Computed values

Compound, Symmetry, System, Theory, Remark, Result
BiSbS3, C2/m, -, PBE+D3(BJ), -, enthalpy of formation -0.40 eV/atom
Y2HfSiO7, "Cm, #8", -, MACE-MPA-0 (machine-learned potential), -, volume 14.9 Å^3/atom
TiSiN2O, "Cc, #9", +2.4% (001) biaxial strain, GGA-PBEsol, -, lowest optical phonon frequency at Γ (imaginary shown as negative) 162.0 cm⁻¹
Ba2CaMoO6, Fm-3m, -1.5% biaxial strain in the (001) plane, GGA-PBE, doubtful, orientationally averaged effective hole mass (harmonic average) 1.830 m0
ordered Zr0.5Ti0.5CoBi, "P-4m2, #115", -, GGA-PBEsol, -, Debye temperature from elastic constants 312.1 K
ordered In0.5Al0.5P0.5Sb0.5, "R3m, #160", uniaxial strain ε = +1% along [11-20], GGA-PBE, -, lowest optical phonon frequency at Γ (imaginary shown as negative) 51.14 cm⁻¹
Li3Co4SbO8, "C2/m, #12", -, r²SCAN, -, net magnetization 0.00 μB/atom
ordered Ga0.5Al0.5Se0.5S0.5, "P3m1, #156", +2.4% (0001) biaxial strain, PBE+D3(BJ), without LO-TO splitting, highest Γ-point phonon frequency 461 cm⁻¹
ordered Sn0.75Ge0.25O2, "I-42m, #121", -2.4% (001) biaxial strain, rigid-ion Morse (force field), -, elastic strain energy 22.12 meV atom⁻¹; half-trace of the in-plane stress tensor (compression negative) -13.48 GPa
WGeSi, C2/m, -, GGA-PBE, doubtful, DOS within ~0.2 eV of E_F 0.149 states/eV per atom
rock salt cadmium(II) telluride, "Fm-3m, #225", -, LAK, -, DOS within ~0.2 eV of E_F 0.292 states/eV per atom; ⟨v_F⟩ 5.172 10⁵ m/s
ordered InSe0.5S0.5, "Pmn21, #31", -, HSE06@PBE, -, "calculated direct gap E_g,dir 2.088 eV"
SiO2, C2, +0.75% biaxial strain in the (001) plane, non-SCC DFTB (tight binding), -, elastic strain energy 0.716 meV atom⁻¹; half-trace of the in-plane stress tensor (compression negative) 0.929 GPa
ordered K0.5Li0.5BiO3, "R3, #146", -, r²SCAN, -, "calculated direct gap E_g,dir 0.469 eV"
TiMoCo2, "Fm-3m, #225", -, GGA-PBE, -, calculated energy gap 0.00 eV
NbMoN2, "P-3m1, #164", at a pressure of 5 GPa, GGA-PBEsol, -, volume 10.0 Å^3/atom